Simulation summary

compound; system; theory; remark; result
amorphous-phase InGaZnO4; "Ga atom (neighbours O at 1.91, 1.93, 1.96 and 2.17 Å; H at 1.67 Å; nearest metal Ga at 3.10 Å; 1.67 Å from the defect) at an O vacancy holding one H (charge +1; as H on metal; the missing O was bonded to 1 In, 1 Ga and 1 Zn; nearest metals Ga at 2.0 Å, In at 2.3 Å, Zn at 2.5 Å, Ga at 2.8 Å and Ga at 3.2 Å)"; LAK ΔSCF on r2SCAN geometries; "not checked against measurements; a learned potential made the glass; without the cell's charged background, about 0.2 eV higher per unit of positive charge"; Ga 2p core-level binding energy shift relative to the Ga average in the defect-free film 0.56 eV
Si(100)-(2×1), with one Cl on each dimer atom; one impact of a neutral 5 eV Cl atom, incident along the normal, aimed at a point 0.1 Å from the highest Si atom, on a line that passes 0.75 Å from Cl 1.9 Å above the top and 0.10 Å from Si at the top, slab at 0 K, depths below the host's highest atom, negative above it; r2SCAN molecular dynamics; one trajectory, not a mean; "kinetic energy of the substrate at t = 88.4 fs 3.13 eV; kinetic energy of the substrate at t = 129.9 fs 1.57 eV; kinetic energy of the substrate at t = 171.9 fs 1.66 eV; kinetic energy of the substrate at t = 213.7 fs 2.78 eV; kinetic energy of the substrate at t = 285.3 fs 2.83 eV; kinetic energy of the substrate at t = 324.3 fs 1.82 eV"
the reaction cyclo[C(CH2CH3)CH2CH2CH2CH2CH]* → cyclo[C(CH2CH3)CH2CH2CH2CHCH]* + H* on Ru(10-15); -; harmonic transition-state theory on rev-vdW-DF2; this method missed its lab check on barriers; "log10 of the forward rate coefficient in s⁻¹ at 200 °C 13.0; log10 of the forward rate coefficient in s⁻¹ at 300 °C 13.1; log10 of the forward rate coefficient in s⁻¹ at 400 °C 13.1; lg(k_rev/s⁻¹) at 300 °C, site-normalised, unit coverages 6.5; log10 of the reactive uptake coefficient per gas-surface collision at T = 300 °C 0.0"
face-centred cubic Ir(111) contact with a 15-atomic-layer rocksalt-structure TiN(111) interlayer, N-terminated; bottom-to-top order, 16:13:16 commensurate interface supercell (surface cells per layer), max. strain 0.5%, layer-to-layer twist of close-packed rows 14°, then 14°, top electrode twinned with respect to the bottom one; DFT (PBEsol); "the same calculation in r2SCAN missed its lab check; an idealized interface; a lower structure may exist"; "Wa(TiN on bottom Ir) 2.24 J/m^2; Wad between the TiN and the upper Ir 2.21 J/m^2"